Computed values

Compound  Space group  System  measured  Method  Calculated G0W0 band gap to which the spectrum is shifted [eV]  Calculated G₀W₀ quasiparticle band gap [eV]
Mg3P2  P-3m1  -  Mg3P2 (Ia-3): band gap = 1.6 eV (approximate value)  G0W0 from r2SCAN  2.27  2.27
IrB  F4̄3m  -  -  G0W0 from r2SCAN  0.47  0.47
AlSbO₄  P4̄2₁m  gap: G0W0, wavelength: 589, thickness: 500  -  G0W0 from r2SCAN  2.38  2.38